Task: estimate the r2SCAN meta-GGA result for NaCuAgPS4 in I-4.
Answer: K_0 53 GPa

Task: estimate the PET-OMat-S (machine-learned potential) result for Pb4SnSe5 in Immm.
Answer: K_0 43 GPa

Task: estimate the PET-MAD-S 1.6 (machine-learned potential) result for Sn2Ge6Se3Te5 in Pm.
Answer: K_0 27 GPa

Task: estimate the GGA-PBEsol result for Ti2V2C3 in C2/m.
Answer: K_0 217 GPa

Task: estimate the rVV10 result for ordered Sb2S0.5Te2.5 in C2/m.
Answer: K_0 35 GPa

Q: What does GGA-PBEsol give for BaCaZn in P4/mmm?
A: The K_0 is 20 GPa.

Task: estimate the MACE-MPA-0 (machine-learned potential) result for FeCoNi10 in C2/m.
Answer: K_0 212 GPa

Task: estimate the EAM (force field) result for PtPd4Cu4 in I4/mmm.
Answer: K_0 152 GPa